Simulation summary

Cu2W4O11Te2 (Immm)
functional: r²SCAN
density: 7.03 g/cm³
energy above competing phases: 67 meV/atom
cohesive energy: 5.74 eV/atom
states at Fermi level: 0.21 per eV per atom

Ta5As4 (I4/m)
functional: r²SCAN
density: 12.00 g/cm³
cohesive energy: 6.29 eV/atom
states at Fermi level: 0.293 per eV per atom

La5Si3 (P63/mcm)
functional: r²SCAN
largest atomic moment: 0.21 μB
magnetisation: 0.12 T
size of the spin polarisation at Fermi level: 34 %
lead of parallel spins over the best other order: 14 meV per magnetic atom

ScGeSe3 (R-3), neutral selenium-site vacancy, Se-rich
functional: r2SCAN+rVV10
defect formation energy: 2.23 eV

NaBiSe2 (Fd-3m)
functional: r2SCAN+rVV10
energy of formation: -0.86 eV per atom

TaRh2Pt (P4/mmm), (221) surface plane
functional: r²SCAN
surface energy: 2.67 J/m²

TiFeIrAl (F-43m)
functional: r²SCAN
net moment: 0.00 μB per atom

Os4ZnAl6Si (P4mm)
functional: r²SCAN
volume: 13.6 Å³ per atom

CsGaPo2 (I4/mcm)
functional: r²SCAN
volume: 40.5 Å³ per atom

Co2FeSi (Cmcm), (221) surface
functional: r²SCAN
surface energy: 2.25 J/m²

Ba4TiBi4 (C2/c)
functional: r2SCAN+rVV10
shear modulus: 15 GPa
Young's modulus: 38 GPa

Hf2TiN (Immm)
functional: r²SCAN
net moment: 0.00 μB per atom